First-principles data

formula; case; method; remark; thermodynamic threshold (T = 0 K) [eV]
OH⁺ + TeO2(OH) + 2e⁻ fragmentation channel of gas-phase TeO2(OH)2 under electron impact; -; B2GP-PLYP-D3(BJ)//ωB97X-D3(BJ); not checked against measurements; 15.72
gas-phase dissociative ionization e⁻ + Mo(NMe2)4 → Mo(NMe2)3⁺ + NMe2 + 2 e⁻; -; PBE0-D3(BJ)//ωB97X-D3(BJ); "not checked against measurements; a ground state's spin is unsure"; 8.43
gas-phase dissociative ionization e⁻ + Zn(OEt) → Zn + OEt⁺ (rearranged) + 2 e⁻; -; r2SCAN-D4//ωB97X-D3(BJ); not checked against measurements; 7.66
electron-induced heterolysis GaH2(NH2) → GaH2⁺ + NH2⁻ in the gas phase; -; r2SCAN-D4//ωB97X-D3(BJ); not checked against measurements; 10.43
gas-phase dissociative electron attachment e⁻ + Ni(CNMe) → Ni⁻ + CNMe; CNMe: methyl isocyanide; CCSD(T)//ωB97X-D3(BJ); "not checked against measurements; some of this molecule's thresholds have a large triples correction"; 0.82
O⁻ + SF2⁺ ion-pair channel of gas-phase SOF2 under electron impact; -; ωB97M-V//ωB97X-D3(BJ); not checked against measurements; 14.01
gas-phase dissociative ionization e⁻ + GaMe3(NCMe) → GaMe3⁺ + MeCN + 2 e⁻; NCMe: acetonitrile; ωB97M-V//ωB97X-D3(BJ); not checked against measurements; 9.00
gas-phase dissociative electron attachment e⁻ + GaMe2(SMe) → GaMe2 + SMe⁻; -; B2GP-PLYP-D3(BJ)//ωB97X-D3(BJ); not checked against measurements; 1.86
gas-phase dissociative ionization e⁻ + InMe2(NMe2) → InMe(NMe2) + CH3⁺ + 2 e⁻; -; B2GP-PLYP-D3(BJ)//ωB97X-D3(BJ); not checked against measurements; 12.44
dissociative electron ionisation of an isolated SnF2Br molecule giving neutral SnFBr, F⁺ and 2 outgoing electrons; -; ωB97M-V//ωB97X-D3(BJ); not checked against measurements; 20.26
gas-phase dissociative electron attachment e⁻ + SiCpH → SiH⁻ + Cp; -; r2SCAN-D4//ωB97X-D3(BJ); not checked against measurements; 1.55
gas-phase dissociative ionization e⁻ + BMe3(AsH3) → BMe3⁺ + AsH3 + 2 e⁻; -; PBE0-D3(BJ)//ωB97X-D3(BJ); not checked against measurements; 9.67